At the DFT (r2SCAN) level, orthorhombic La3Rh2Zn2Si4 [Immm] shows a La 5d orbital occupancy per atom of 2.4, an occupied La 5d band centre relative to EF of -2.27 eV, a La 4f orbital occupancy per atom of 0.2, an occupied La 4f band centre relative to EF of -1.96 eV, a Rh 4d orbital occupancy per atom of 8.3 and an occupied Rh 4d band centre relative to EF of -3.23 eV.
According to DFT (r2SCAN), orthorhombic Sc3MnGa2 [Cmmm] has a Sc 3d orbital occupancy per atom of 1.9, an occupied Sc 3d band centre relative to EF of -1.68 eV, a Mn 3d orbital occupancy per atom of 5.5, an occupied Mn 3d band centre relative to EF of -3.16 eV, a Ga 4s orbital occupancy per atom of 1.3 and an occupied Ga 4s band centre relative to EF of -6.57 eV.